o-hafnium(IV) oxide (Pca21), complex of Hf-site Zr and Hf-site Ti (Zr_{Hf}–Ti_{Hf}), charge -1, spin 1/2, about C1 symmetry, nucleus: Zr with 7 O at 2.04 to 2.30 Å, part of the defect, 3.73 Å from the atom with the most spin; PBEsol on HSE06 geometries (remark: the electron may be partly the host's own); net spin on the atom (in its Voronoi cell) 0.021 electrons